HSE06 predicts that a Mg–F defect pair (MgGa–FN) in wurtzite GaN (lowest formation energy configuration for each q) (remark: not checked against measurements) has a change in formation energy at a hydrostatic volume change of -1.5% (charge -1, Fermi level at the valence band top) of 136 meV, a change in formation energy at a hydrostatic volume change of +1.5% (charge -1, Fermi level at the valence band top) of -141 meV, a change in formation energy at -2% biaxial strain in the (001) plane (charge -1, Fermi level at the valence band top) of 3 meV, a change in formation energy at -1% strain under uniaxial stress along [100] in the most favourable orientation (charge -1, Fermi level at the valence band top) of -94 meV and a change in formation energy at +1% strain under uniaxial stress along [100] in the most favourable orientation (charge -1, Fermi level at the valence band top) of -94 meV. HSE06 predicts that a Fe–F defect pair (FeGa–FO) in beta-Ga<sub>2</sub>O<sub>3</sub> (lowest formation energy configuration for each q) (remark: the supercell may bias an open shell's anisotropy; not checked against measurements) has a change in formation energy at a hydrostatic volume change of -1.5% (charge +1, Fermi level at the valence band top) of 54 meV, a change in formation energy at a hydrostatic volume change of +1.5% (charge +1, Fermi level at the valence band top) of -56 meV, a change in formation energy at -2% biaxial strain in the (001) plane (charge +1, Fermi level at the valence band top) of 83 meV, a change in formation energy at +2% biaxial strain in the (001) plane (charge +1, Fermi level at the valence band top) of -1 meV, a change in formation energy at -1% strain under uniaxial stress along [100] (charge +1, Fermi level at the valence band top) of -6 meV and a change in formation energy at +1% strain under uniaxial stress along [100] (charge +1, Fermi level at the valence band top) of 7 meV. HSE06 predicts that a Ge–F defect pair (GeSi–FC) in 4H-SiC (lowest formation energy configuration for each q) (remark: not checked against measurements) has a change in formation energy at a hydrostatic volume change of -1.5% (charge +1, Fermi level at the valence band top) of 144 meV, a change in formation energy at a hydrostatic volume change of +1.5% (charge +1, Fermi level at the valence band top) of -145 meV, a change in formation energy at -2% biaxial strain in the (001) plane (charge +1, Fermi level at the valence band top) of 231 meV, a change in formation energy at +2% biaxial strain in the (001) plane (charge +1, Fermi level at the valence band top) of -208 meV, a change in formation energy at -1% strain under uniaxial stress along [100] in the most favourable orientation (charge +1, Fermi level at the valence band top) of -19 meV and a change in formation energy at +1% strain under uniaxial stress along [100] in the most favourable orientation (charge +1, Fermi level at the valence band top) of -80 meV. HSE06 predicts that a vacancy–Y defect pair (VO–YAl) in alpha-Al<sub>2</sub>O<sub>3</sub> (space group R-3c) (lowest formation energy configuration for each q) (remark: the supercell may bias an open shell's anisotropy; not checked against measurements) has a change in formation energy at a hydrostatic volume change of -1.5% (charge +1, Fermi level at the valence band top) of 229 meV, a change in formation energy at a hydrostatic volume change of +1.5% (charge +1, Fermi level at the valence band top) of -231 meV, a change in formation energy at -2% biaxial strain in the (001) plane (charge +1, Fermi level at the valence band top) of 687 meV, a change in formation energy at +2% biaxial strain in the (001) plane (charge +1, Fermi level at the valence band top) of -520 meV, a change in formation energy at -1% strain under uniaxial stress along [100] in the most favourable orientation (charge +1, Fermi level at the valence band top) of 102 meV and a change in formation energy at +1% strain under uniaxial stress along [100] in the most favourable orientation (charge +1, Fermi level at the valence band top) of -106 meV. HSE06 gives a Zr–Ti defect pair (ZrAl–TiAl) in w-AlN (lowest formation energy configuration for each q) (remark: the spin is unsure; not checked against measurements) a change in formation energy at a hydrostatic volume change of -1.5% (charge -1, Fermi level at the valence band top) of 280 meV, a change in formation energy at a hydrostatic volume change of +1.5% (charge -1, Fermi level at the valence band top) of -274 meV, a change in formation energy at -2% biaxial strain in the (001) plane (charge -1, Fermi level at the valence band top) of 1071 meV, a change in formation energy at +2% biaxial strain in the (001) plane (charge -1, Fermi level at the valence band top) of -1064 meV, a change in formation energy at -1% strain under uniaxial stress along [100] in the most favourable orientation (charge -1, Fermi level at the valence band top) of 180 meV and a change in formation energy at +1% strain under uniaxial stress along [100] in the most favourable orientation (charge -1, Fermi level at the valence band top) of -216 meV. HSE06 predicts that Ag on Zn's site in wurtzite ZnO (space group P63mc) (in its lowest form at each charge) (remark: not checked against measurements) has a change in formation energy at a hydrostatic volume change of -1.5% (charge +1, Fermi level at the valence band top) of 111 meV, a change in formation energy at a hydrostatic volume change of +1.5% (charge +1, Fermi level at the valence band top) of -110 meV, a change in formation energy at -2% biaxial strain in the (001) plane (charge +1, Fermi level at the valence band top) of 248 meV, a change in formation energy at +2% biaxial strain in the (001) plane (charge +1, Fermi level at the valence band top) of -272 meV, a change in formation energy at -1% strain under uniaxial stress along [100] in the most favourable orientation (charge +1, Fermi level at the valence band top) of 32 meV and a change in formation energy at +1% strain under uniaxial stress along [100] in the most favourable orientation (charge +1, Fermi level at the valence band top) of -55 meV.